DFT results

With vdW-DF2, we obtain for atomic O adsorbed on bare CoSi2(111), ending in a Si-Co-Si trilayer (coverage 0.91 per nm²) (remark: a bond of the surface opens) a shortest bond length between an O atom of the adsorbate and an Si atom of the surface of 1.73 angstrom.